Cs2Cu2Cd2Se3S (Cm)
functional: LDA
remark: doubtful: the cell and its end members may not have kept one structure
mixing enthalpy with respect to Cmme CsCuCdSe$_{2}$ and Cmme CsCuCdS$_{2}$: 1.469 meV atom⁻¹